With rev-vdW-DF2, we obtain for the band of the Si-O stretch of O bonded to Hf and Si (mixed with the bend of OH bonded to Si; 2 modes per cell) at the reacting site before the step O-H* + O-Hf(NEtMe)3* → (O)2Hf(NEtMe)2* + HNEtMe (earlier: Hf(NEtMe)4 binds at O-H and loses NEtMe as HNEtMe) on amorphous SiO2 with 4.1 OH per nm² (1.5 nm² cell) (remark: one small patch, and a learned potential made the glass) a mean internuclear distance r of the bonds taking part in the stretch of 1.626 Å.